- unsupported (111) nanosheet comprising 3 cationic layers of orthorhombic Pca21-HfO2, polarization along c, fluorine substituted for oxygen 2:1 on both surfaces, 4 O replaced per surface per 45 Å² cell: r2SCAN on r2SCAN+rVV10 geometries (remark: not checked against measurements; includes the effect of the field from its faces' net charge; it may have no barrier to the lower form; only metastable) area-normalized excess energy ΔE/2A (average of both faces, relative to the crystal and free HF and H2O at 0 K) -0.986 J m-2, energy with respect to the bulk monoclinic (P21/c) phase and isolated HF and H2O molecules at 0 K -399.1 meV per cation, reaction energy relative to the bare film per O replaced by 2 F, consuming HF and releasing H2O (negative if favorable) -1.692 eV